Calculated properties

- ordered Ge0.25Si0.75O2 in Cmmm, orthorhombic, under +1.12% shear between [010] and [001]: DFT-LDA E(ε) − E(0) 0.621 meV/atom, shearing stress (τ) 2.202 GPa